Simulation summary

A Ni_{Zr} center in MgZrN2 (I4_1/amd) (in the growth that favours it most) was studied in r²SCAN with HSE06 band edges (remark: further charges may be stable), where its defect formation enthalpy with the Fermi energy at midgap equals 3.48 eV.